Task: estimate the B3LYP result for tetragonal CsPbBr₃ (uniaxial [001] strain of -3%, laterally clamped).
Answer: calculated minimum direct band gap 3.144 eV

Q: What does r2SCANh give for PbCdS₂ (space group I4̄2d, tetragonal) (in the PbZnS₂ lattice)?
A: The calculated minimum direct band gap is 2.365 eV.